LaAu₂ZnAl (I4̄m2) / PET-OMat-S (machine-learned potential) / E_f -0.67 eV/atom
LiScSSe (Cc) / GGA-PBEsol / Debye temperature (elastic) 206.0 K